Formula & Space group & Case & Method & Ionization energy [eV] & measured \\
\hline
Ag$_{2}$I$_{3}$Cl(010) surface & P$\bar{1}$ & - & r2SCAN+rVV10 & 6.35 & - \\
rubidium telluride (Rb$_{2}$Te$_{2}$) & Pbam & (010) surface plane & r2SCAN+rVV10 & 3.02 & - \\
In2GeSe & I-42d & (110) surface & r2SCAN+rVV10 & 4.98 & - \\
Cd5SeS4 & R3m & (11-20) surface & r2SCAN+rVV10 & 6.15 & - \\
strontium iron hydride (Sr$_{2}$FeH$_{6}$) & Fm$\bar{3}$m & (111) surface plane, treated as non-magnetic & r2SCAN & 2.50 & - \\
YAlCO(10$\bar{1}$0) surface & P6$_{3}$mc & - & r2SCAN & 3.80 & - \\
BeSiAsP(010) surface & Cc & - & r2SCAN & 5.61 & - \\
ZnGa$_{2}$O$_{4}$ spinel(100) surface & - & - & r2SCAN & 6.34 & - \\
2H-SiC(10$\bar{1}$0) surface & - & - & r2SCAN+rVV10 & 5.80 & SiC (phase not stated): ionisation energy = 6.46 eV (p-type; sum of electron affinity and band gap) \\
Mg2InSbN4 & Pmn21 & (010) surface & r2SCAN & 5.11 & - \\
GaAsSe(001) surface & Pnma & - & r2SCAN+rVV10 & 5.46 & - \\
BaICl & Pnma & (001) surface & r2SCAN+rVV10 & 6.80 & - \\
w-BN(10$\bar{1}$0) surface & - & - & r2SCAN & 6.64 & - \\
cesium chromium fluoride (CsCrF$_{4}$) & P$\bar{6}$2m & (10$\bar{1}$0) surface plane & r2SCAN+U & 5.56 & - \\
calcium niobium oxide (CaNbO$_{4}$) & P2$_{1}$/c & (111) surface plane & r2SCAN & 5.80 & - \\
Ta$_{2}$O$_{3}$(TeO$_{3}$)$_{2}$(11$\bar{1}$) surface & P2$_{1}$/c & - & r2SCAN & 6.05 & - \\